DFT results

compound	symmetry	functional	result
PaOBr2	No. 160	r2SCAN+rVV10	ε″ (interband, 3 eV) 0.52; ε″ (interband, 5 eV) 3.2
ErFe4Al8	I4/mmm	r2SCAN	ε″ (interband, 0.5 eV) 56; ε″ (interband, 0.75 eV) 37; ε″ (interband, 1 eV) 31; ε″ (interband, 1.25 eV) 29; ε″ (interband, 1.5 eV) 22; ε″ (interband, 2 eV) 17
SnGaMg5	No. 123	r2SCAN	ε″ (interband, 0.5 eV) 17; ε″ (interband, 0.75 eV) 17; ε″ (interband, 1 eV) 29; ε″ (interband, 1.25 eV) 26; ε″ (interband, 1.5 eV) 32; ε″ (interband, 2 eV) 49
Ga2IrNi9	No. 123	r2SCAN	ε″ (interband, 0.5 eV) 71; ε″ (interband, 0.75 eV) 63; ε″ (interband, 1 eV) 60; ε″ (interband, 1.25 eV) 51; ε″ (interband, 1.5 eV) 41; ε″ (interband, 2 eV) 25
Cu6Pd6Sr	No. 71	r2SCAN	ε″ (interband, 3 eV) 13; ε″ (interband, 5 eV) 4.9
AuRu2La5	No. 140	r2SCAN	ε″ (interband, 0.5 eV) 105; ε″ (interband, 0.75 eV) 64; ε″ (interband, 1 eV) 50; ε″ (interband, 1.25 eV) 37; ε″ (interband, 1.5 eV) 30; ε″ (interband, 2 eV) 22
InAg5	No. 12	r2SCAN	ε″ (interband, 0.5 eV) 58; ε″ (interband, 0.75 eV) 40; ε″ (interband, 1 eV) 23; ε″ (interband, 1.25 eV) 11; ε″ (interband, 1.5 eV) 6.5; ε″ (interband, 2 eV) 4.8
ScMnCu4	F-43m	r2SCAN	ε″ (interband, 0.5 eV) 96; ε″ (interband, 0.75 eV) 32; ε″ (interband, 1 eV) 15; ε″ (interband, 1.25 eV) 16; ε″ (interband, 1.5 eV) 15; ε″ (interband, 2 eV) 17